Crystal	Symmetry	Case	Functional	Remark	Surface energy γ [J/m^2]
V<sub>2</sub>PdO<sub>6</sub>	C2/c	(0 2 1) facet	r2SCAN+U+rVV10	-	0.6
Al<sub>16</sub>Mg<sub>13</sub>	I-43m	(1 1 0) facet	DFT (r2SCAN)	-	0.7
NbHf<sub>2</sub>ScC<sub>3</sub>N	Pmma	(0 0 1) facet	DFT (r2SCAN)	-	1.5
orthorhombic HgAlSiO4(OH)	Pnma, orthorhombic	(1 1 0) facet	DFT (r2SCAN)	-	0.8
SnC<sub>2</sub>N<sub>4</sub>	Pbcn	(0 1 0) facet	r2SCAN+rVV10	-	0.6
IrRuY<sub>2</sub>	P4/mmm	(1 1 1) facet	DFT (r2SCAN)	-	1.8
(112) tetragonal K1 Rb1 Sn2 surface	I4_1/acd	-	r2SCAN+rVV10	may be polar	0.3
Hf<sub>2</sub>CaSrO<sub>6</sub>	P2<sub>1</sub>/m	(1 0 0) facet	r2SCAN+rVV10	-	1.6
monoclinic RhPr3Te4 (110) surface	Cc	-	r2SCAN+rVV10	-	0.8
FeCoP	P-62m	(11-21) surface	DFT (r2SCAN)	-	1.6
TiZrSi	I4/mmm	(0 0 1) facet	DFT-PBEsol	-	2.0
Sn<sub>2</sub>InCuCo<sub>2</sub>Ta<sub>2</sub>Hf	Imm2	(1 0 1) facet, spin polarisation off	DFT (r2SCAN)	may be polar	2.0